Calculated properties

Within r²SCAN, AgCa11O16Sr4 in #139 is found to have a bulk modulus K of 108 GPa. A neutral Mn vacancy in Li2Mn3F8 in P4332 (Mn-rich) was studied in r2SCAN+U, where its formation enthalpy equals 4.90 eV. Ag16Cu8NiO32P7 in #1 was studied in r²SCAN, where its magnetic moment per atom equals 0.02 μB per atom. Sr2SnO4 in Cmce was studied in r²SCAN (remark: no self-trapped carrier was found), where its energy gain on self-trapping of an excess electron equals 0.00 eV. Within r²SCAN, BaPb3O4 in P-62c is found to have a magnetic moment per atom of 0.00 μB per atom. Within r2SCAN+rVV10, Ba6BiPt3 in #11 is found to have an average volume per atom of 38.0 A^3/atom. Ag4Al4Sc3 in #71 was studied in LDA, where its modulus of rigidity (G) equals 55 GPa and its Young's modulus equals 140 GPa. Within r²SCAN, an interstitial fluorine atom in C2TaV2 in #166 is found to have a binding energy of an extra fluorine atom to the host lattice of 1.62 eV, a relaxation volume Ω_rel of an interstitial fluorine atom of 10.2 Å^3 and a change in total magnetic moment of the cell on adding one F atom of 1.34 Bohr magnetons.